crystal	symmetry	case	functional	remark	result	experiment
FeCo	-	slab model of the (110) surface, about 8 Å thick, with Ti for the outermost Fe	r2SCAN meta-GGA	doubtful	density of states within about 0.2 eV of the Fermi level 0.430 states/eV per atom; spin polarisation near the Fermi level -1.28 %; largest spin moment on one atom 3.023 μB	-
tetragonal ferrous telluride	-	-	GGA-PBEsol	-	density of states within about 0.2 eV of the Fermi level 0.763 states/eV per atom; mean Fermi velocity 2.785 10⁵ m/s; spin polarisation near the Fermi level 10.41 %; largest spin moment on one atom 1.963 μB	ordered moment = 2 μB (for Fe, approximate value, slight excess Fe, neutron diffraction)
Cu3Au-type CdPt₃	-	-	r2SCAN+rVV10	-	density of states within about 0.2 eV of the Fermi level 0.957 states/eV per atom	-
TiCrC2	R-3m	(11-20) surface, 4.4 Å film	r2SCAN meta-GGA	doubtful	density of states within about 0.2 eV of the Fermi level 0.500 states/eV per atom	-
NbSe₂ (niobium(IV) selenide)	P6₃/mmc	ultrathin sheet, 5 layers	GGA-PBEsol	-	density of states within about 0.2 eV of the Fermi level 0.862 states/eV per atom	-
Au₅Mn₂	C2/m	(100) face, 9.0 Å film	DFT-LDA	-	density of states within about 0.2 eV of the Fermi level 0.473 states/eV per atom; spin polarisation near the Fermi level -34.61 %; largest spin moment on one atom 4.132 μB	-
MoTi₃Si₂C₆	C2	(100) face, 14.5 Å film	r2SCAN+D3(BJ)	-	density of states within about 0.2 eV of the Fermi level 0.294 states/eV per atom	-
Al₄CuRh	I422	(100) face, 6.0 Å film	GGA-PBE	doubtful	density of states within about 0.2 eV of the Fermi level 0.414 states/eV per atom	-
FeNiB2	Pmn21	(010) surface, 5.1 Å film	GGA-PBE	doubtful	density of states within about 0.2 eV of the Fermi level 0.771 states/eV per atom	-
PdAgAu₂	P-6m2	(11-20) face, 8.7 Å film	r2SCAN meta-GGA	-	density of states within about 0.2 eV of the Fermi level 0.487 states/eV per atom	-
Mo₂WNb	Cmmm	(010) face, 9.0 Å film	GGA-PBE	-	density of states within about 0.2 eV of the Fermi level 0.756 states/eV per atom	-
Ta₂TiN₃	I4/mmm	(001) face, 6.5 Å film	GGA-PBEsol	-	density of states within about 0.2 eV of the Fermi level 0.624 states/eV per atom	-